At the r2SCAN level, an H on metal at an O vacancy holding one H (charge +1) in amorphous InGaZnO_x (In/Ga/Zn molar ratio 5/1/6) (remark: such values missed their lab check, which had only other elements; a learned potential made the glass; some sites include a lasting rearrangement of the glass) shows a ²H C_Q magnitude (mean of 21 sites) of 0.055 MHz, a min. absolute ²H QCC (C_Q, 21 sites) of 0.031 MHz, a ²H C_Q magnitude (max. of 21 sites) of 0.080 MHz, a 1σ variation over 21 sites in the unsigned ²H NMR quadrupolar coupling C_Q of 0.013 MHz, a size of the quadrupole coupling C_Q of ²H, mean over the 3 sites where it's bonded to 2 In of 0.054 MHz and an average absolute quadrupolar coupling constant C_Q of H-2, 3 sites bonded to 2 In and 1 Zn of 0.044 MHz.